LiNi<sub>2</sub>O<sub>4</sub>Sb (P4/nmm)
functional: PBE+U
highest spin moment of any atom: 1.750 Bohr magnetons